Formula  Symmetry  Theory  net spin moment [Bohr magnetons per atom]
CrAu3  I4/mmm  WC  0.0